Simulation summary

| Formula | Space group | System | Method | Remark | Result |
|---|---|---|---|---|---|
| ZrN (zirconium nitride) | Fm-3m | migration of the iron interstitial | DFT-r2SCAN | - | iron Bader net charge in the minimum-energy state 0.17 e; local magnetic moment on Fe in the most stable configuration 0 μB; relaxation volume Ω<sub>rel</sub> of the lowest-energy state 15.4 Å³; shortest Fe-N distance in the lowest-energy state 1.93 Å; shortest Fe-Zr distance in the lowest-energy state 2.03 Å |
| VN (vanadium nitride) | P-6m2 | migration of the iron interstitial | DFT-r2SCAN | - | iron Bader net charge in the minimum-energy state 0.05 e; local magnetic moment on Fe in the most stable configuration 0 μB; relaxation volume Ω<sub>rel</sub> of the lowest-energy state 15.2 Å³; shortest Fe-N distance in the lowest-energy state 1.70 Å; shortest Fe-V distance in the lowest-energy state 2.14 Å |
| NbAl<sub>3</sub> (niobium trialuminide) | I4/mmm | vacancy-mediated iron diffusion, substitutional on the Al site, paired with V_Al | DFT-r2SCAN | - | iron Bader net charge in the minimum-energy state -0.30 e; local magnetic moment on Fe in the most stable configuration 3.09 μB; relaxation volume Ω<sub>rel</sub> of the lowest-energy state -3.0 Å³; shortest Fe-Nb distance in the lowest-energy state 2.70 Å; shortest Fe-Al distance in the lowest-energy state 2.78 Å |
| hydroxylated monoclinic HfO2(-111), with 2.3 terminal OH and 2.3 bridging OH per nm² | - | Fe atom (in C4FeO4; bonded to 4 C, and to O of the surface) of the adsorbed product of the step Fe(CO)5 → Fe(CO)4* + CO, coverage 0.76 per nm² | r2SCAN on r2SCAN+rVV10 geometries | the product may have lower forms; less sure, as electrons probably drifted into a level that the hole pulls down | Bader charge of Fe with the core hole (hole charge included) 0.78 e; core-hole-induced increase in the adsorbate's Bader electron count (overestimates CT) 0.22 |